| crystal | space group | system | theory | remark | calculated band gap [eV] |
|---|---|---|---|---|---|
| Pd4Sn2BiSb | F222 | - | DFT-HSE06 | - | 0.00 |
| CI5NS2 | P-1 | - | r²SCAN+D3(BJ) | - | 1.49 |
| C10H10F6ClN2P | C2/m | - | DD-RSH-CAM | doubtful: the cell may not be fully relaxed | 7.66 |
| Fe-Cr compound Fe7Cr6 | R-3m | +2% biaxial strain in the (0001) plane, other dimensions held | DFT-PBEsol | doubtful | 0.00 |
| Lu2GeTe | I-42d | - | r²SCANh | - | 1.07 |
| MgLa2SiO6 | R-3 | -2.4% biaxial strain in the (0001) plane | PBEsol0 | - | 5.98 |
| IrCo2RuSi4 (iridium cobalt ruthenium silicide) | Pmmm | - | DFT (LDA) | - | 0.00 |
| HfTi2Si3 (hafnium titanium silicide) | C2 | - | DFT-PBEsol | - | 0.00 |
| HgCd3Se3Te | P3m1 | on the lattice of HgZn3Se3Te | DFT-r2SCAN | - | 0.25 |
| C14H12F12I2N2 | P-1 | at 4 GPa | HISS | - | 5.55 |
| Ca-Zn-Al compound Ca4Zn2Al | R-3m | - | DFT-HSE06 | - | 0.00 |
| AsSI | P-1 | - | DD-r²SCANH | - | 2.08 |
| RuCuO3 (ruthenium copper oxide) | R-3 | - | HISS | doubtful: a missing or small moment may come from starting with too little spin, or none | 0.00 |
| CsGeN | P4/nmm | - | DFT-HSE06 | - | 3.35 |
| RuPd2Pt6 | Immm | - | DFT-r2SCAN | - | 0.00 |
| HfSnPt3Se10 | P3m1 | - | MS-PBEl | - | 0.00 |
| Sr3SnF2 (strontium tin fluoride) | Cmcm | at 1 GPa | DFT-HSE06 | - | 1.49 |
| MnGeO2 | Cmc21 | -1% biaxial strain in the (010) plane | DFT-HSE06 | - | 2.46 |
| ordered NiGe0.5Si0.5 | P21 | - | vdW-DF | doubtful: it relaxed to a cell whose proportions differ from the given one's by over 8% | 0.00 |
| C6H12O2 | P-1 | - | HSE06+D3(BJ) | - | 7.24 |
| carbon tetraiodide (CI4) | I-42m | - | HSE06+D3 | - | 2.17 |
| MgSc4Al5 | P4/mmm | +1.5% biaxial strain in the (001) plane | DFT-HSE06 | - | 0.00 |
| MnSb4Se7 | C2/m | spins parallel | LDA+U | - | 0.15 |
| LaGaSe2 | Cm | - | DFT-HSE06 | - | 0.82 |